At the r2SCAN level, WCr$_{2}$PtP [P4/mmm] shows a density of electronic states g(E) within roughly 0.4 eV on either side of the Fermi level of 0.968 states/eV per atom, a shear modulus (VRH average) of 49.54 GPa, an isotropic Young's modulus in the Voigt–Reuss–Hill (VRH) scheme of 131.2 GPa, a maximum spin magnetic moment on a single atom of 2.677 μB and a Hill-averaged Poisson ratio of 0.325.
According to PBEsol, MoPt$_{4}$Ni$_{3}$ [I4/mmm] has a formation enthalpy of -0.18 eV/atom.
At the r2SCAN level, TiPtSi [P6$_{3}$mc] shows a mean atomic volume of 15.4 A^3/atom.
According to r2SCAN, ZrTi$_{2}$PdNi$_{3}$P$_{4}$ [Pm] has a shortest Zr–neighbor distance in the first coordination shell of 2.603 Å and a distance from zirconium to the furthest atom in its first coordination sphere of 2.928 Å.